Computed values

monoclinic C₄H₁₀CdN₆OS₂ (P2/c)
functional: HSE
calculated minimum direct energy gap: 5.05 eV
calculated band-gap energy (incl. SOC): 4.88 eV

Ag3Bi3NpS8 (R-3m)
functional: r²SCAN
mean Bader charge on silver atoms: 0.50 e
mean Bader charge on bismuth atoms: 1.35 e
mean Bader charge on neptunium atoms: 2.02 e
mean Bader charge on sulfur atoms: -0.95 e

orthorhombic K₂TiTeS₂ (Cmcm)
functional: r2SCAN+rVV10
cell volume per atom: 28.2 A^3/atom

orthorhombic TbSb₂ (Cmce)
functional: r2SCAN+rVV10
first-neighbor distance r(Sb–Sb): 2.83 Å
closest Tb–Sb contact distance: 3.09 Å

Cr4RhIr (F-43m)
functional: r²SCAN
C11: 449 GPa
C12: 208 GPa
C44: 160 GPa

hexagonal Zr₄SiC₂As (P6̄m2)
functional: r²SCAN
shear elastic modulus: 99.7 GPa
Young's modulus of elasticity: 248 GPa
Poisson's ratio: 0.24
volumetric mass density: 6.24 g/cm³
bulk modulus B: 162 GPa
universal elastic anisotropy (AU): 0.22

monoclinic Ag₄ZnPd₃O₈ (C2/m)
functional: r²SCAN
mean Bader charge on silver atoms: 0.52 e
mean Bader charge on zinc atoms: 1.37 e
mean Bader charge on palladium atoms: 1.35 e
mean Bader charge on oxygen atoms: -0.94 e

monoclinic C₄H₁₈Cl₃GdN₆O₈ (C2/c)
functional: r2SCAN+rVV10
m(Gd): 6.89 μB